Calculated properties

Ca3TaO6 (R-3), neutral Ta monovacancy (V_Ta) (site 2 of 2), 40 atoms per supercell, pure elements as reference by HSE06 (remark: doubtful: it includes the strain energy of another functional's geometry) => formation energy E_f 9.61 eV
K2SrCr2O8 (R-3m), neutral Sr monovacancy (V_Sr), 52 atoms per supercell, pure elements as reference by optB88-vdW (remark: doubtful: it includes the strain energy of another functional's geometry) => formation energy E_f 11.32 eV
Sc3GaAl2N6 (P-3m1), neutral Sc vacancy (site 1 of 2), 48-atom cell, from the pure elements by N12 (remark: doubtful: it includes the strain energy of another functional's geometry) => formation energy E_f 8.52 eV
AgAl6 (I4/mmm), neutral Al monovacancy (V_Al) (site 3 of 3), silver-rich, 35 atoms/cell by r2SCAN => formation energy E_f 0.62 eV
Zr3PdZn8 (Cm), neutral Zr monovacancy (V_Zr) (next to 3 Pd, 12 Zn and 1 Zr), 36 atoms per supercell, pure elements as reference by HSE06 (remark: doubtful: it includes the strain energy of another functional's geometry) => formation energy E_f 2.37 eV
K2CdSn (Cmcm), neutral Cd monovacancy (V_Cd), 32 atoms per supercell, pure elements as reference by PBEsol => formation energy E_f 1.24 eV
Y2HfIr3 (P4/mmm), neutral Ir monovacancy (V_Ir) (12-fold site), 24 atoms per supercell, pure elements as reference by vdW-DF-cx (remark: doubtful: it includes the strain energy of another functional's geometry) => formation energy E_f 1.59 eV
Ga5AlPAs5 (Cm), neutral As monovacancy (V_As) (site 3 of 5), 36 atoms per supercell, pure elements as reference by GAM (remark: doubtful: it includes the strain energy of another functional's geometry) => formation energy E_f 2.76 eV
Pt3Sn4 (R-3m), neutral Pt vacancy (next to 1 Pt and 7 Sn), 28-atom cell, Sn-rich by HSE06 (remark: doubtful: it includes the strain energy of another functional's geometry) => formation energy E_f 0.76 eV
Ga5Al2As2Sb5 (P1), neutral As-on-Sb antisite defect (As_Sb) (site 2 of 5), 28 atoms per supercell, pure elements as reference by PBEsol => formation energy E_f -0.35 eV
In4Al3PAs6 (R3m), neutral Al-on-As antisite defect (Al_As) (site 3 of 6), 42 atoms per supercell, pure elements as reference by r2SCAN => formation energy E_f 2.98 eV
TiTaNbCo9 (P4mm), neutral Co monovacancy (V_Co) (next to 8 Co and 4 Nb), 48 atoms per supercell, pure elements as reference by r2SCAN (remark: doubtful: it includes the strain energy of another functional's geometry) => formation energy E_f 1.88 eV
Cd2Hg2SSe3 (P3m1), neutral S-on-Se antisite (site 1 of 3), 32-atom cell, from the pure elements by r2SCAN+SOC (remark: doubtful: it includes the strain energy of another functional's geometry) => formation energy E_f -0.05 eV
Y2RhPt5 (Pbam), neutral Pt-on-Y antisite defect (Pt_Y), 32 atoms per supercell, pure elements as reference by HSE06 (remark: doubtful: it includes the strain energy of another functional's geometry) => formation energy E_f 4.63 eV
BaFeRhP2 (I-4m2), neutral Fe-on-Rh antisite defect (Fe_Rh), 25 atoms per supercell, pure elements as reference by PBEsol => formation energy E_f 0.04 eV
Nb4AlC2As (P-6m2), neutral As monovacancy (V_As), 32 atoms per supercell, pure elements as reference by r2SCAN => formation energy E_f 2.23 eV
YCuAs2 (C2/m), neutral Cu-on-Y antisite, 32-atom cell, from the pure elements by SevenNet-l3i5 (machine-learned potential) => formation energy E_f 4.43 eV
Au7GaSn2Sb2 (I4/mmm), neutral Ga-on-Sb antisite defect (Ga_Sb), 24 atoms per supercell, pure elements as reference by BEEF-vdW (remark: doubtful: it includes the strain energy of another functional's geometry) => formation energy E_f -0.34 eV
NbMoSe4 (R3m), neutral Nb-on-Mo antisite defect (Nb_Mo), 24 atoms per supercell, pure elements as reference by rev-vdW-DF2 (remark: doubtful: it includes the strain energy of another functional's geometry) => formation energy E_f -0.68 eV
Nb2CN (P-6m2), neutral Nb monovacancy (V_Nb) (next to 6 N), 32 atoms per supercell, pure elements as reference by r2SCAN => formation energy E_f 3.27 eV
CsBC4N4 (C2/c), neutral B monovacancy (V_B), 40 atoms per supercell, pure elements as reference by r2SCAN+rVV10 => formation energy E_f 4.17 eV
CrCo7 (P-6m2), neutral Co monovacancy (V_Co) (site 3 of 3), cobalt-rich, 24 atoms/cell by r2SCAN (remark: doubtful) => formation energy E_f 3.00 eV
Ba2Cu3O5 (Cmmm), neutral O monovacancy (V_O) (site 3 of 3), 50 atoms per supercell, pure elements as reference by PBEsol => formation energy E_f 2.34 eV
BeZnTe2 (Cm), neutral Te monovacancy (V_Te) (site 1 of 4), 32 atoms per supercell, pure elements as reference by PBEsol => formation energy E_f 3.29 eV
johachidolite CaAlB3O7, neutral B monovacancy (V_B) (site 1 of 2), 48 atoms per supercell, pure elements as reference by HSE06 => formation energy E_f 11.98 eV
Mg15Si (P-6m2), neutral Mg monovacancy (V_Mg) (site 4 of 5), silicon-rich, 48 atoms/cell by PBEsol => formation energy E_f 0.66 eV
Hf4ZnN2S (P-6m2), neutral N monovacancy (V_N), 32 atoms per supercell, pure elements as reference by PET-OMAD-S (machine-learned potential) => formation energy E_f 3.74 eV
Y8Ge3PS4 (R-3m), neutral S-on-Ge antisite defect (S_Ge), 32 atoms per supercell, pure elements as reference by optPBE-vdW (remark: doubtful: it includes the strain energy of another functional's geometry) => formation energy E_f -2.68 eV
Zn7S5SeTe (R3m), neutral Zn monovacancy (V_Zn) (site 6 of 7), 42 atoms per supercell, pure elements as reference by r2SCAN => formation energy E_f 3.88 eV
WPd12 (Im-3), neutral C in an interstitial position (C_i), tungsten-rich, 26 atoms/cell by PBEsol => formation energy E_f 0.85 eV
Fe2Co2PtNi (P3m1), neutral Pt-on-Ni antisite, 36-atom cell, from the pure elements by PBEsol => formation energy E_f 0.24 eV
Ba2CuGeSi2 (Fmmm), neutral Ge-on-Si antisite defect (Ge_Si), 24 atoms per supercell, pure elements as reference by r2SCAN+SOC (remark: doubtful: it includes the strain energy of another functional's geometry) => formation energy E_f -0.19 eV